Computed values

| crystal | symmetry | case | functional | remark | electron effective mass [electron masses] |
|---|---|---|---|---|---|
| Mg2Zn3O5 | Cm | - | PBEsol | - | 0.24 |
| scandium gallium aluminum nitride ScGa2AlN4 | P2/m, #10 | - | mBJ | - | 0.34 |
| indium telluride InTe | P-6m2, #187 | nanosheet, 1 layer | PBE+D3(BJ) | doubtful | 0.15 |
| ScAlO3 | R3c | - | PBE | doubtful | 2.70 |